At the rev-vdW-DF2 level, a bilayer of MoSiGeN4 (N-Ge-N-Mo-N-Si-N from the bottom) on WSi2N4 in AbBcBbA CaAbAaC stacking (stacking written from the bottom layer up, anion sites capitalized, lattice mismatch fully accommodated by strain) (remark: not checked against measurements) shows an E − E(AbBcBbA BcCaCcB) of 4.81 meV per unit cell, a d_int (distance between the layers' facing atomic planes) of 2.960 Å, an electrostatic potential offset between vacuum plateaus (top minus bottom) of 477.2 mV, an ω_shear (rigid layers) of 14.7 1/cm and a layer-breathing phonon frequency with the layers treated as rigid of 28.1 1/cm.
At the DFT (LDA) level, a WSi2N4 homobilayer, layers parallel, in the stacking midway between AbBcBbA BcCaCcB and AbBcBbA CaAbAaC (in-plane lattice strained +4% along both axes, site letters run upward, cations lowercase and anions uppercase) (remark: not checked against measurements) shows an E − E(AbBcBbA BcCaCcB) of 15.39 meV per unit cell and a d_int (distance between the layers' facing atomic planes) of 3.078 Å.